surface dissociation step C2H6(ad) → 2 CH3(ad) on ruthenium(10-15) by rev-vdW-DF2 => TS bond distance of the cleaving C–C bond 2.03 Å, absolute value of the transition-state imaginary frequency, frozen slab 614 1/cm, Q_ads^TS (Bader, net) -0.16 e, ΔZPE‡ (forward) -0.16 eV
breakdown of CHC(C)O already adsorbed on molybdenum (110) into CCO* and CH* by rev-vdW-DF2 => TS bond distance of the cleaving C–C bond 1.98 Å, absolute value of the transition-state imaginary frequency, frozen slab 358 1/cm, Q_ads^TS (Bader, net) -2.19 e, ΔZPE‡ (forward) -0.04 eV